First-principles data

TiPdNiSn (F-43m)
functional: PET-OMat-S (machine-learned potential)
lowest optical phonon at the zone centre (negative if imaginary): 85.98 cm⁻¹

NiPd2Co2 (No. 107)
functional: EAM (force field)
lowest optical phonon at the zone centre (negative if imaginary): 97.72 cm⁻¹

Zr3HfSb2P2 (No. 156)
functional: DFT-PBEsol
lowest optical phonon at the zone centre (negative if imaginary): 89.37 cm⁻¹

K6AsBi (No. 187)
functional: DFT-PBEsol
lowest optical phonon at the zone centre (negative if imaginary): 36.19 cm⁻¹

Ni7W6 (No. 166)
functional: SevenNet-0 (machine-learned potential)
lowest optical phonon at the zone centre (negative if imaginary): 64.73 cm⁻¹

CuNiPtTa (No. 119)
functional: SevenNet-0 (machine-learned potential)
lowest optical phonon at the zone centre (negative if imaginary): 97.66 cm⁻¹

HfWS4 (P21)
functional: PET-MAD-S 1.6 (machine-learned potential)
lowest optical phonon at the zone centre (negative if imaginary): 62.70 cm⁻¹

MgFr2F4 (No. 139)
functional: PET-MAD-S 1.6 (machine-learned potential)
lowest optical phonon at the zone centre (negative if imaginary): 47.68 cm⁻¹

InAlSe3 (R3m)
functional: rVV10
lowest optical phonon at the zone centre (negative if imaginary): 33.36 cm⁻¹

BiTlNaRb (No. 160)
functional: MACE-MPA-0 (machine-learned potential)
lowest optical phonon at the zone centre (negative if imaginary): 40.75 cm⁻¹

Cs2KIrF6 (Fm-3m)
functional: PET-MAD-S 1.6 (machine-learned potential)
lowest optical phonon at the zone centre (negative if imaginary): 67.26 cm⁻¹

Ga4ZrSc (No. 44)
functional: DFT-PBEsol
lowest optical phonon at the zone centre (negative if imaginary): 99.95 cm⁻¹

HfLi2Na2O4 (No. 12)
functional: SevenNet-l3i5+D3(BJ) (machine-learned potential)
lowest optical phonon at the zone centre (negative if imaginary): 143.5 cm⁻¹

CrTi4Ge3 (No. 140)
functional: DFT-r2SCAN
lowest optical phonon at the zone centre (negative if imaginary): 102.2 cm⁻¹

Zr6InC (R-3)
functional: PET-OMAD-S (machine-learned potential)
lowest optical phonon at the zone centre (negative if imaginary): 116.8 cm⁻¹

Ir4Fe5 (No. 139)
functional: MACE-MPA-0 (machine-learned potential)
lowest optical phonon at the zone centre (negative if imaginary): 94.28 cm⁻¹

BaMg2Au (R3m)
functional: PET-OMAD-S (machine-learned potential)
lowest optical phonon at the zone centre (negative if imaginary): 56.90 cm⁻¹

Mg2GeSe4 (No. 121)
functional: PET-OMat-S (machine-learned potential)
lowest optical phonon at the zone centre (negative if imaginary): 59.72 cm⁻¹

Zn2OSe (No. 122)
functional: SevenNet-l3i5 (machine-learned potential)
lowest optical phonon at the zone centre (negative if imaginary): 78.42 cm⁻¹

BaSbAsO6 (No. 149)
functional: DFT-PBEsol
lowest optical phonon at the zone centre (negative if imaginary): 93.09 cm⁻¹

PtIrBa6 (No. 148)
functional: DFT-PBEsol
lowest optical phonon at the zone centre (negative if imaginary): 39.47 cm⁻¹

V3Mo3Sb2 (R32)
functional: DFT-PBEsol
lowest optical phonon at the zone centre (negative if imaginary): 115.9 cm⁻¹

Y4CS3 (No. 139)
functional: PET-OMat-S (machine-learned potential)
lowest optical phonon at the zone centre (negative if imaginary): 89.70 cm⁻¹

CrMg2SrN4 (No. 31)
functional: DFT-PBEsol
lowest optical phonon at the zone centre (negative if imaginary): 85.66 cm⁻¹

Al4Ga2Ba (No. 65)
functional: DFT-PBEsol
lowest optical phonon at the zone centre (negative if imaginary): 28.22 cm⁻¹

Hg3Cd2S2Te3 (No. 160)
functional: DFT-PBEsol
lowest optical phonon at the zone centre (negative if imaginary): 16.53 cm⁻¹

Ni2Pt2Co3Fe3 (No. 99)
functional: DFT-r2SCAN
lowest optical phonon at the zone centre (negative if imaginary): 63.40 cm⁻¹

Rh3CoGa4 (P4/mmm)
functional: PET-OMat-S (machine-learned potential)
lowest optical phonon at the zone centre (negative if imaginary): 64.39 cm⁻¹

Ag5Pt (No. 189)
functional: EAM (force field)
lowest optical phonon at the zone centre (negative if imaginary): 66.50 cm⁻¹

Sn4Au5 (No. 87)
functional: DFT-PBEsol
lowest optical phonon at the zone centre (negative if imaginary): 33.72 cm⁻¹

YNbSi (I4/mmm)
functional: PET-OMat-S (machine-learned potential)
lowest optical phonon at the zone centre (negative if imaginary): 122.4 cm⁻¹

La3AlO (Cmcm)
functional: SevenNet-l3i5 (machine-learned potential)
lowest optical phonon at the zone centre (negative if imaginary): 47.59 cm⁻¹